r2SCAN gives La2Ge2VN5 (P-4, #81) a volume of 16.8 A^3/atom.
r2SCAN+rVV10 predicts that Ga2GeSb (Amm2, #38) has a volume of 24.4 A^3/atom.
r2SCAN+rVV10 predicts that RuSnSi2As5 (P2_1/c, #14) has a volume of 20.6 A^3/atom.
r2SCAN+U gives FeSiO4 (C2/c, #15) a volume of 10.5 A^3/atom.
r2SCAN predicts that Al4GeC2 (C2/m, #12) has a volume of 16.4 A^3/atom.
r2SCAN+U gives Ti2VO6 (Ima2, #46) a volume of 11.4 A^3/atom.
r2SCAN gives CaCu (P6_3/mmc, #194) (ISPIN = 1) a volume of 26.6 A^3/atom.
r2SCAN+rVV10 predicts that IrMoO5 (Cc, #9) has a volume of 11.2 A^3/atom.
r2SCAN predicts that Ag2AlBO4 (Pca2_1, #29) has a volume of 10.9 A^3/atom.
r2SCANh predicts that BeAl2S4 (Pc, #7) has a volume of 19.3 A^3/atom.
r2SCAN gives Ba3YN3 (Cmc2_1, #36) a volume of 23.2 A^3/atom.
r2SCAN+rVV10 predicts that γ-NaAlO2 has a volume of 12.3 A^3/atom.